Computed values

Calculations on Cs2Hg3Sn2 intermetallic [P-43m] with r2SCAN yield an enthalpy of formation of -0.19 eV per atom.